DFT results

We ran PBE+D3(BJ) on In$_4$Te$_2$SeS [P3m1, trigonal] and found that its cell volume per atom is 31.2 Å3/atom.

We ran LDA on iron platinum [R$\bar{3}$m, rhombohedral] and found that its density of states within about 0.2 eV of the Fermi energy is 0.853 states/eV per atom, its average band velocity magnitude at E$_F$ is 4.069 10⁵ m/s, its DOS spin polarization near E$_F$ is -53.79 % and its maximum spin magnetic moment on a single atom is 2.902 μB. Experiment gives FePt (CuAuI type, P4/mmm) an ordered moment of 2.8 μB (for Fe, 300 K, ordered, moment parallel to c, neutron diffraction).

We ran PBE on La$_2$MnSnO$_6$ [Fm$\bar{3}$m, cubic] (at 10 GPa) and found that its magnetization M is 0.47 μB/atom.

We ran PET-OMAD-S (machine-learned potential) on molybdenum monoarsenide [I4$_1$md, tetragonal] and found that its Hill-averaged shear modulus G$_H$ is 68.77 GPa, its Hill-averaged Young's modulus is 184.0 GPa, its elastic constant C$_{11}$ is 270.8 GPa, its elastic constant C$_{12}$ is 178.4 GPa, its elastic constant C$_{13}$ is 144.9 GPa and its elastic constant C$_{33}$ is 236.5 GPa.